DFT results

CePO4Cl (space group C2/m, monoclinic) was studied in r2SCAN, where its mean Ce Bader volume equals 15.6 Å^3, its mean P Bader volume equals 2.8 Å^3, its mean O Bader volume equals 15.0 Å^3 and its mean Cl Bader volume equals 27.4 Å^3.
Within r²SCAN shifted to the HSE06 gap, Bi2Ni2TiMg (space group I-42d, tetragonal) is found to have a calculated E_onset − Eg of 0.34 eV, a direct absorption onset at α = 10 μm⁻¹ of 0.92 eV, a direct-transition absorption coefficient α(589 nm) of 56 per μm and an ideal solar cell efficiency η (thickness L = 0.5 μm, direct absorption) of 9.8 %.
Al2VTi3 (space group Cmmm, orthorhombic) was studied in r2SCAN, where its main component Vzz of the EFG tensor at V equals 1.55 ×10²¹ V/m², its V-site field-gradient asymmetry parameter equals 0.18, its magnitude of CQ(V) equals 1.95 MHz and its max. NQR freq. (V) equals 0.416 MHz.
Ca4SiP (space group I41/amd) was studied in r2SCAN, where its N_3d(EF) of Ca in states/(eV·Ca atom) equals 0.52, its N_3p(EF) of Si in states/(eV·Si atom) equals 0.067 and its N_3p(EF) of P in states/(eV·P atom) equals 0.031.